Calculated properties

We ran r²SCAN on orthorhombic Hf2Sn (space group Pnma, no. 62) and found that its ρ_calc is 12.25 g/cm3, its decomposition energy (negative if stable) is 28 meV atom⁻¹, its cohesive energy per atom is 5.69 eV per atom and its N(EF) is 0.65 per eV per atom.
We ran the study of a defect (r2SCAN, against HSE06's band edges, with one trapped carrier's self-interaction removed) on a substitutional Tl impurity at the Pb site (Tl_Pb) in monoclinic Pb4TiO6 (space group Cc, no. 9) and found that its defect formation energy (DFE) with EF at the center of the band gap, under defect-favoring growth conditions is 0.00 eV.